Crystal	System	Method	Remark	Electric quadrupole interaction constant C_Q(⁶⁷Zn) [MHz]
low-density amorphous structure of InGaZnO₄ at 4.75 grams per cubic centimetre	Zn atom (bonded to 3 O; 3.25 Å from the defect) at an O vacancy holding one H (charge +1; as H on metal; the missing O was bonded to 2 In and 1 Zn; nearest metals In at 1.7 Å, In at 2.4 Å, Ga at 3.1 Å, Zn at 3.3 Å and In at 3.6 Å)	HSE06 on r2SCAN geometries	such values missed their lab check; a learned potential made the glass	57.7